First-principles data

| formula | space group | method | result |
|---|---|---|---|
| Ga2InS3 | C2/c | the study of doping limits (r2SCAN+rVV10, against HSE06's band edges) | p-type doping limit relative to the valence band maximum -0.11 eV |
| GeTe4Ti | Cmc21 | the study of doping limits (r2SCAN+rVV10, against HSE06's band edges) | p-type doping limit relative to the valence band maximum -0.50 eV; n-type Fermi-level limit below EC 0.07 eV |
| wurtzite MgTe | P63mc | the study of doping limits (r2SCAN, against HSE06's band edges) | p-type doping limit relative to the valence band maximum 0.14 eV; n-type Fermi-level limit below EC -0.04 eV |
| AlSi10C12P | P3 | the study of doping limits (r2SCAN, against HSE06's band edges) | p-type doping limit relative to the valence band maximum 1.22 eV; n-type Fermi-level limit below EC 0.89 eV; lower of the n-type and p-type doping limits 0.89 eV |
| AgAl2LiO8Zn4 | Pc | the study of doping limits (r2SCAN, against HSE06's band edges) | p-type doping limit relative to the valence band maximum 1.36 eV |
| chalcopyrite As2SiZn | I-42d | the study of doping limits (r2SCAN, against HSE06's band edges) | p-type doping limit relative to the valence band maximum -0.37 eV; n-type Fermi-level limit below EC 0.44 eV |
| Al3C3Y | P63/mmc | the study of doping limits (r2SCAN, against HSE06's band edges) | p-type doping limit relative to the valence band maximum 0.01 eV; n-type Fermi-level limit below EC -1.13 eV |
| SnGe9 | I-4 | the study of doping limits (r2SCAN+rVV10, against HSE06's band edges) | p-type doping limit relative to the valence band maximum -1.56 eV; n-type Fermi-level limit below EC -0.45 eV |
| Ba4GaN3O | Pbca | the study of doping limits (r2SCAN, against HSE06's band edges) | p-type doping limit relative to the valence band maximum 1.34 eV |
| AgGaMg2Se4 | Pmn21 | the study of doping limits (r2SCAN, against HSE06's band edges) | p-type doping limit relative to the valence band maximum 0.71 eV; n-type Fermi-level limit below EC 0.55 eV; lower of the n-type and p-type doping limits 0.55 eV |
| CuLiO2Se2Sm2 | P-4m2 | the study of doping limits (r2SCAN, against HSE06's band edges) | p-type doping limit relative to the valence band maximum -0.72 eV; n-type Fermi-level limit below EC 1.92 eV |
| B-Nb2O5 | C2/c | the study of doping limits (r2SCAN, against HSE06's band edges) | p-type doping limit relative to the valence band maximum 1.88 eV; n-type Fermi-level limit below EC -0.24 eV |
| Ir2Si2O7 | C2/m | the study of doping limits (r2SCAN, against HSE06's band edges) | p-type doping limit relative to the valence band maximum -0.46 eV; n-type Fermi-level limit below EC 1.41 eV |
| KSScSe | R3m | the study of doping limits (r2SCAN+rVV10, against HSE06's band edges) | p-type doping limit relative to the valence band maximum -0.41 eV; n-type Fermi-level limit below EC -0.71 eV; larger of the n-type and p-type doping limits -0.41 eV |
| InGaS3 | Cmc21 | the study of doping limits (r2SCAN+rVV10, against HSE06's band edges) | p-type doping limit relative to the valence band maximum 0.66 eV; n-type Fermi-level limit below EC -0.18 eV; lower of the n-type and p-type doping limits -0.18 eV |
| pyrochlore Cd2O7Sb2 | - | the study of doping limits (r2SCAN, against HSE06's band edges) | p-type doping limit relative to the valence band maximum 1.00 eV; n-type Fermi-level limit below EC -1.58 eV |
| delafossite CuLaO2 | - | the study of doping limits (r2SCAN, against HSE06's band edges) | p-type doping limit relative to the valence band maximum 0.46 eV |
| rock-salt CaS | Fm-3m | the study of doping limits (r2SCAN, against HSE06's band edges) | p-type doping limit relative to the valence band maximum -0.51 eV; n-type Fermi-level limit below EC -1.36 eV |
| O3RbTa | R3m | the study of doping limits (r2SCAN, against HSE06's band edges) | p-type doping limit relative to the valence band maximum 1.00 eV; n-type Fermi-level limit below EC -0.69 eV |
| ordered MgSe0.5S0.5 | R-3m | the study of doping limits (r2SCAN+rVV10, against HSE06's band edges) | p-type doping limit relative to the valence band maximum -0.20 eV; n-type Fermi-level limit below EC -0.11 eV; larger of the n-type and p-type doping limits -0.11 eV |
| cubic CdTe | - | the study of doping limits (r2SCAN, against HSE06's band edges) | p-type doping limit relative to the valence band maximum -0.24 eV; n-type Fermi-level limit below EC -0.43 eV |
| tetragonal BaO2 | - | the study of doping limits (r2SCAN+rVV10, against HSE06's band edges) | p-type doping limit relative to the valence band maximum 0.10 eV |
| Cu2BeSnS4 | I-4 | the study of doping limits (r2SCAN, against HSE06's band edges) | p-type doping limit relative to the valence band maximum 0.13 eV; n-type Fermi-level limit below EC 0.72 eV |
| LuIn3O6 | Ia-3 | the study of doping limits (r2SCAN, against HSE06's band edges) | p-type doping limit relative to the valence band maximum 0.93 eV; n-type Fermi-level limit below EC -1.31 eV |